Simulation summary

When Ni9CoSn2 (P4/mmm) is calculated with r2SCAN, the mean atomic volume is 12.0 A^3/atom.
We ran PET-OMat-S (machine-learned potential) on CrCaS2 (P4/nmm) and found that its mean atomic volume is 21.6 A^3/atom.
We ran PET-OMat-S (machine-learned potential) on NbRb3SeTe3 (R3m) and found that its mean atomic volume is 43.8 A^3/atom.
We ran HSE06 on FeRh4La2Sb3 (P-4m2) and found that its mean atomic volume is 20.7 A^3/atom.
We ran r2SCAN+D3(BJ) on PtCuNb16 (Cmmm) and found that its mean atomic volume is 17.2 A^3/atom.
We ran LDA on Sc2SeTe2 (R-3m) (+1.6% biaxial strain in the (0001) plane) and found that its mean atomic volume is 25.9 A^3/atom.
We ran r2SCAN on NiIr8 (I4/mmm) (+1% biaxial strain in the (110) plane) and found that its mean atomic volume is 14.1 A^3/atom.
We ran PET-OMat-S (machine-learned potential) on Sn2CuNi2 (P3m1) and found that its mean atomic volume is 16.1 A^3/atom.